Simulation summary

Within HSE06 hybrid DFT, InGa3P2As2 (P3m1) (at 2 GPa) is found to have a cell length a of 3.971 Å, a length of lattice vector c of 13.12 Å, a ρ of 4.968 g cm⁻³, a mean nearest-neighbor separation of 2.403 Å, a minimum first-shell coordination distance d_min of In of 2.482 Å and a longest In bond length in the first coordination shell of 2.612 Å.